First-principles data

Within r2SCAN+U, MnLaO3 (Imma, orthorhombic) is found to have a mass per unit volume of 6.64 g/cm³ and an electronic DOS g(EF) of 0.04 per eV per atom. Measurements on MnLaO3 (phase not stated) find a density of 6600 kg/m³ (298 K, theoretical density from lattice constants).

Within r2SCAN+rVV10, RbTl3CO3Cl2 (Pm, monoclinic) is found to have a net magnetization of 0.00 Bohr magnetons per atom.